{"compound": "copper (Cu)", "space_group": "Fm-3m", "system": "F interstitial, preferred site, F chemical potential from F2(g)", "method": "PBEsol on rescaled r²SCAN geometries", "remark": "not checked against measurements", "solution energy without ZPE correction [eV]": 0.64, "ZPE-corrected solution energy (ZPE from r2SCAN) [eV]": 0.67}
{"compound": "amorphous-state HfF4", "system": "ligand transfer F* + Hhfac → hfac* + HF, which hands hfac to a top Hf atom (originally bonded to 6 F), 1.39 nm² slab cell", "method": "rev-vdW-DF2//r²SCAN+rVV10", "remark": "not checked against measurements; one site of one small amorphous model", "adsorption energy of the reactant in the initial state, negative when bound [eV]": -1.12, "reaction energy with products still adsorbed, relative to the separated reactants [eV]": 0.33, "energy change of reaction at infinite separation of reactants and products, using the lowest-energy form of the surface found [eV]": -0.46}
{"compound": "3C-SiC", "space_group": "F-43m", "system": "Cd on Si's site, charge +1, 3 unpaired electrons", "method": "r²SCAN", "d(Cd–C) for the 4 closest C atoms [Å]": 2.18, "Cd–C bond-stretching stiffness for each of the 4 C atoms closest to Cd [eV/Å²]": 6.3}
{"compound": "decomposition of adsorbed RhCl to Rh and Cl adatoms on Rh(211) precovered with 23.4 × 10¹⁴ Si atoms/cm²", "system": "slab cell with a surface area of 1.07 nm²", "method": "r²SCAN+rVV10//rev-vdW-DF2", "remark": "the same calculation in rev-vdW-DF2 missed its lab check on clean surfaces' barriers; the surface itself rearranges; the layer rearranges into a lower form than its reference; an adsorbed state may be short-lived; the layer has a lower arrangement that the search missed; only an estimate, as no saddle converged; the slab's lower magnetic state isn't used; a reactant or product has no intact minimum; the top lies below the separated reactants or products", "reverse activation energy relative to the separately adsorbed products [eV]": -0.51}